Calculated properties

| crystal | space group | case | functional | distance between the Nb-O neighbours that the load stretches most (at 0% shear strain) [Å] | distance between the Nb-O neighbours that the load stretches most (at 1.4% shear strain) [Å] | distance between the Nb-O neighbours that the load stretches most (at 3.5% shear strain) [Å] | distance between the Nb-O neighbours that the load stretches most (at 7% shear strain) [Å] | distance between the Nb-O neighbours that the load stretches most (at 10.5% shear strain) [Å] | distance between the Nb-O neighbours that the load stretches most (at 12.2% shear strain) [Å] |
|---|---|---|---|---|---|---|---|---|---|
| LiNbO3 | R3c | LiNbO3-type structure, in shear on (0001) along [2-1-10], other stresses relaxed | r²SCAN | 2.135 | 2.165 | 2.211 | 2.295 | 2.394 | 2.449 |